Simulation summary

r²SCAN run on c-silicon, defect pair of a substitutional Al impurity and a substitutional Ga impurity, lowest-energy configuration for each charge state finished: relaxation volume in charge state 0 = 9.4 Å^3, biaxial strain coefficient of the formation energy, (001) plane, tensile strain positive, charge state q = 0 = -72 meV/%, strain sensitivity of the defect formation energy under [110] uniaxial tensile stress, signed minimum over orientations (q = 0) = -80 meV/%, dE_f/dε for uniaxial stress ∥ [110] (ε > 0 in tension, q = 0, max. over orientations) = 13 meV/%
GGA-PBEsol run on 4H-silicon carbide, interstitial Au, at the global minimum of its migration energy profile (remark: a rival form or path lies close; not checked against measurements) finished: relaxation volume at charge +1, Fermi level at the top of the valence band = 20.9 Å^3, relaxation volume in charge state +1 with the Fermi level at the conduction band minimum = 21.1 Å^3
DD-r2SCAN run on HfO2 (hafnium dioxide) in Pca21, defect pair of interstitial H and interstitial H, lowest-energy configuration for each charge state (remark: the pair may not be bound; not checked against measurements) finished: relaxation volume at charge +2, Fermi level at the top of the valence band = 3.5 Å^3, relaxation volume in charge state +2 with the Fermi level at the conduction band minimum = 7.1 Å^3, dE_f/dε_∥ ((001) biaxial strain, tension positive, charge state +2, EF = E_VBM) = -64 meV/%, formation energy change per unit tensile strain under [100] uniaxial stress, q = +2, EF at the valence band maximum = -69 meV/%